First-principles data

Calculations on the selenium recoil atom in WSe2 (2H polytype, bonded to 3 W, 150-atom cell at 0 K, at r2SCAN+rVV10's lattice, kicked about 3° off the line of one of its bonds, away from that neighbour, 98° from pointing at a bonded neighbour, 133° from the c axis, on a line that passes 2.3 Å from the Se atom 3.0 Å ahead, one trajectory after a recoil of 10.9 eV) with RPBE on r2SCAN geometries (remark: not checked against measurements) yield a total formation energy of the relaxed residual defects of 6.66 eV. Calculations on the gallium recoil atom in cubic GaP (F-43m) (bonded to 4 P, 144-atom cell at 0 K, kicked about 3° off [110], 38° from pointing at a bonded neighbour, on a line that passes 0.2 Å from the Ga atom 3.9 Å ahead) with r2SCAN molecular dynamics (remark: not checked against measurements) yield a stored energy of the relaxed damage for a recoil energy of 14.3 eV of 6.43 eV. With r2SCAN molecular dynamics, we obtain for the tellurium recoil atom in Sb2Te3 (tetradymite structure, bonded to 3 Sb, 140-atom cell at 0 K, at r2SCAN+rVV10's lattice, kicked about 3° off [10-10], 64° from pointing at a bonded neighbour, on a line that passes 1.8 Å from the Sb atom 4.9 Å ahead) (remark: not checked against measurements) a stored energy of the relaxed damage for a recoil energy of 8.29 eV of 3.40 eV. With RPBE on r2SCAN geometries, we obtain for a recoiling O atom in InGaZnO4 (layered, Ga/Zn-ordered structure, axes b < a < c, bonded to 1 Ga and 3 In, 182-atom cell at 0 K, kicked about 3° off [001], 56° from pointing at a bonded neighbour, on a line that passes 1.7 Å from the O atom 4.5 Å ahead, one trajectory after a recoil of 15.7 eV) (remark: not checked against measurements) a total formation energy of the relaxed residual defects of 5.12 eV.